Calculated properties

KGaHg2 [F-43m] (on the lattice of KIn2Ga) was studied in PBEsol, where its mean NN distance equals 3.205 Å and its mean distance d_avg of the 8 nearest atoms from the Hg site equals 3.205 Å.
Within MEAM (force field), MnFe2 [C2/m] (remark: doubtful) is found to have a mean atomic volume of 12.0 Å³ per atom.
Within r2SCAN, Zr2Ti3N5 [I4/mmm] (-1.5% biaxial strain in the (001) plane) is found to have a density of states within about 0.2 eV of the Fermi energy of 0.382 states/eV per atom.
Within GFN1-xTB (tight binding), ZrSi6C7 [I-4m2] is found to have a mean atomic volume of 12.0 Å³ per atom.
Within PBEsol, CdZn5P4 [P-42m] is found to have a lattice parameter a of 5.759 Å, a lattice parameter c of 5.629 Å, a ρ of 5.009 g/cm^3 and a mean NN distance of 2.438 Å.
Within HSE06@PBE, RbLiTa2O6 [Amm2] (-1% biaxial strain in the (001) plane) is found to have a calculated energy band gap of 4.32 eV.
Fe6PtGa [P4/mmm] was studied in PET-OMat-S (machine-learned potential), where its bulk elastic modulus equals 136 GPa.
SbFeO2F2 [C2/c] was studied in HSE03, where its calculated min. direct gap equals 2.056 eV and its maximum local spin moment equals 4.275 Bohr magnetons.
InAl3Sb4 [Pmm2] was studied in PET-OMAD-S (machine-learned potential) (remark: doubtful: it relaxed to a cell whose proportions differ from the given one's by over 8%), where its mean atomic volume equals 29.1 Å³ per atom.
Within PBE+D3(BJ), 1T-HfSe2 [P-3m1] (-2% biaxial strain in the (0001) plane) is found to have a wavenumber of the lowest-lying optical phonon at the Brillouin zone centre (negative if imaginary) of 99.94 cm-1.
Within PBE, GeTeO4 [Cmmm] (at 20 GPa) is found to have a hole effective mass m_h* harmonically averaged over directions of 0.569 m_0.
Within HSE06@PBE, rutile HfO2 [P42/mnm] (started as Imma) is found to have a calculated energy band gap of 5.82 eV. When HfO2 (monoclinic, P21/c) is measured, the band gap is 5.7 eV.